| Compound | System | Theory | Remark | Binding energy of occupied level 1 (counted from the highest, with levels of like energy grouped) [eV] | Binding energy of occupied level 2 (counted from the highest, with levels of like energy grouped) [eV] | Binding energy of occupied level 3 (counted from the highest, with levels of like energy grouped) [eV] | Binding energy of occupied level 4 (counted from the highest, with levels of like energy grouped) [eV] | Binding energy of occupied level 5 (counted from the highest, with levels of like energy grouped) [eV] | Binding energy of occupied level 6 (counted from the highest, with levels of like energy grouped) [eV] |
|---|---|---|---|---|---|---|---|---|---|
| gaseous TaCl2(OMe) | name: dichloro(methoxo)tantalum | G0W0@ωB97X-D3(BJ)//ωB97X-D3(BJ) | not checked against measurements; spin-contaminated | 6.8 | 11.9 | 12.1 | 12.3 | 12.4 | 12.5 |
| gaseous MoSF3 | name: trifluorosulfidomolybdenum | G0W0@ωB97X-D3(BJ)//ωB97X-D3(BJ) | not checked against measurements | 9.0 | 11.2 | 11.4 | 11.8 | 12.6 | 15.3 |
| gaseous Hf(OMe)2 | name: dimethoxohafnium | G0W0@ωB97X-D3(BJ)//ωB97X-D3(BJ) | not checked against measurements | 6.6 | 10.8 | 11.3 | 14.7 | 15.6 | 16.2 |
| gaseous Ni(dmae)2 | name: bis(2-dimethylaminoethoxo)nickel | G0W0@ωB97X-D3(BJ)//ωB97X-D3(BJ) | not checked against measurements | 7.0 | 7.5 | 8.1 | 8.5 | 8.9 | 8.9 |